Simulation summary

| formula | symmetry | system | method | electronic density of states near the Fermi level (within about 0.2 eV) [states/eV per atom] |
|---|---|---|---|---|
| VTiTa$_{2}$C$_{4}$ | C2/m | - | DFT (PBEsol) | 0.413 |
| NiRuGeSi | P2$_{1}$/m | - | optB86b-vdW | 0.375 |
| δ-WN | - | (11$\bar{2}$0) surface, 10.0 Å film | DFT (PBE) | 0.465 |
| WC-type NbN | P-6m2 | - | r2SCAN+SOC | 0.087 |